VTiHfN3 [I4mm], biaxial ε∥ = +0.5%, (001) plane
functional: GGA-PBEsol
strain normal to the (001) plane: -0.237 %

Be2C [Fm-3m], +2.4% biaxial strain in the (110) plane
functional: GGA-PBEsol
calculated smallest direct gap: 3.576 eV

Mo6Ti [Fmmm]
functional: r²SCAN
density of states within about 0.2 eV of the Fermi level: 0.678 states/eV per atom

Al2CuNi [P4/mmm]
functional: DFT-LDA
density of states within about 0.2 eV of the Fermi level: 0.237 states/eV per atom
mean Fermi velocity: 9.060 10⁵ m/s

Sn2SSe3 [P3m1]
functional: PBE+D3(BJ)
density: 5.935 g/cm³
mean distance to the nearest neighbour: 2.751 Å
lattice constant a: 3.769 Å
lattice constant c: 11.52 Å
mean distance from the Sn site to its 6 nearest neighbours: 2.766 Å

Co2RhTa [P4/mmm]
functional: r²SCAN
remark: doubtful: it includes the strain energy of another functional's geometry
energy of formation: -0.24 eV per atom

HgCaGeSe3 [P-6]
functional: GGA-PBEsol
volume: 29.8 Å³ per atom

Al3GaBi4 [P-43m], +0.5% biaxial strain in the (001) plane
functional: HSEsol
calculated band gap: 0.17 eV

PtTe2 [P-3m1], biaxial ε∥ = -1.5%, (10-10) plane
functional: PBE+SOC
density of states within about 0.2 eV of the Fermi level: 0.433 states/eV per atom
mean Fermi velocity: 5.180 10⁵ m/s

rutile NbO2
functional: GGA-PBEsol
elastic constant C33: 363.0 GPa
elastic constant C44: 92.16 GPa
Poisson's ratio (Hill average): 0.329
longitudinal speed of sound in a polycrystal: 8.065 km/s
transverse speed of sound in a polycrystal: 4.076 km/s
elastic Debye temperature: 600.0 K
expt.: NbO2 (tetragonal, I41/a): Poisson's ratio 0.319 (296 K, Hill average from single-crystal constants, ultrasonic pulse), longitudinal speed of sound 7.877 km/s (298 K, Hill average from single-crystal constants, ultrasonic pulse), transverse speed of sound 4.069 km/s (298 K, Hill average from single-crystal constants, ultrasonic pulse), Debye temperature 594.8 K (296 K, from elastic constants, Hill average of measured single-crystal constants)

Fe5PtNi4 [P4/mmm]
functional: SevenNet-0 (machine-learned potential)
energy of formation: -0.03 eV per atom

Mg3SnO4 [Cmmm]
functional: MACE-MPA-0 (machine-learned potential)
lowest optical phonon at the zone centre (negative if imaginary): -92.64 cm⁻¹

C40 WSi2
functional: revPBE
lowest optical phonon at the zone centre (negative if imaginary): 151.3 cm⁻¹

PbSbAsO6 [P312]
functional: DFT-LDA
calculated band gap: 1.86 eV

Nb2ScKO6 [Amm2]
functional: MACE-MPA-0 (machine-learned potential)
shear modulus (Hill average): 54.79 GPa
Young's modulus (Hill average): 145.1 GPa
Poisson's ratio (Hill average): 0.324
longitudinal speed of sound in a polycrystal: 6.833 km/s
transverse speed of sound in a polycrystal: 3.489 km/s
elastic Debye temperature: 488.8 K

GeSi2N4 [R3m], P = 4 GPa
functional: GGA-PBEsol
volume: 8.8 Å³ per atom

TiMg2GeO6 [R3], biaxial ε∥ = -1%, (0001) plane
functional: PET-OMAD-S (machine-learned potential)
volume: 9.9 Å³ per atom

W3V [Cmmm]
functional: PET-OMAD-S (machine-learned potential)
bulk modulus: 264 GPa

ZnMgO2 [P-6m2], uniaxial strain ∥ [0001]: -0.8%
functional: revPBE+D3(BJ)
remark: without LO-TO splitting
top optical phonon: 526 cm⁻¹

bct Sn [I4/mmm], +2.4% biaxial strain in the (110) plane
functional: LAK
remark: doubtful
energy relative to the unstrained cell: 2.657 meV/atom

W2CsN6 [Fd-3m], P = 10 GPa
functional: PW91
density of states within about 0.4 eV of the Fermi level: 0.920 states/eV per atom

Ni6Pd [Immm]
functional: PET-OMat-S (machine-learned potential)
bulk modulus: 195 GPa

TaZr3Te8 [P2/m]
functional: SCAN
remark: doubtful: it includes the strain energy of another functional's geometry
energy of formation: -0.79 eV per atom

MoWS2Te2 [P3m1]
functional: GW (G0W0 from PBE)
calculated band gap: 0.72 eV